DFT results

Task: estimate the v2-sregTM result for the BaPtBi (11-20) surface in P6₃/mmc (9.4 Å film).
Answer: calculated bandgap energy 0.00 eV

Q: What does HISS give for the Si₂CSn (100) surface in Fmm2 (5.5 Å film)?
A: The calculated bandgap energy is 0.89 eV.

Task: estimate the HSE06 result for a thin film exposing the (110) face of Sc₂PdCu₂ (about 12 Å thick (on the ordered crystal's own axes)).
Answer: calculated bandgap energy 0.00 eV

Q: What does HSE06 give for the TaIrCo (10-10) surface in P6₃/mmc (11.0 Å film)?
A: The calculated bandgap energy is 0.00 eV.